DFT results

Ca1 Ga3 Ni1 Y1 in Cm, No. 8
functional: DFT (r2SCAN)
magnetic moment: 0.00 μB per atom

Nb4 S4 Si1 (110) in I4/mcm, No. 140
functional: DFT (r2SCAN)
work function φ: 5.58 eV

Co2 P1 Si1 in P2_1/c, No. 14
functional: DFT (r2SCAN)
cell volume per atom: 11.3 Å3/atom

Al2 Fe5 Ga1 in I4/mmm, No. 139
functional: DFT (r2SCAN)
cell volume per atom: 12.5 Å3/atom

rock-salt PbSe in Fm-3m
functional: hybrid DFT (HSE06)
calculated direct band gap: 0.75 eV
calculated E_gap with SO coupling: 0.18 eV
measured: smallest direct gap = 0.29 eV (rocksalt, 300 K, direct), band gap = 0.27 eV (approximate)

Cd2 Hf2 Na1 S8 Sc1 in P222_1, No. 17
functional: r2SCAN+rVV10
volumetric mass density: 4.76 g/cm³
decomposition energy (negative if stable): 40 meV atom⁻¹
E_coh per atom: 4.83 eV atom⁻¹

H4 N2 Sr3 in R-3m, No. 166
functional: the study of doping limits (r2SCAN+rVV10, against HSE06's band edges)
p-type Fermi-level pinning energy above the valence-band maximum: 2.28 eV
n-type dopability limit below the conduction-band minimum (CBM): 0.64 eV
doping limit (lesser of n-type and p-type): 0.64 eV

Ag1 Cs1 La2 Te4 in Cmcm, No. 63
functional: r2SCAN+rVV10
cell volume per atom: 37.2 Å3/atom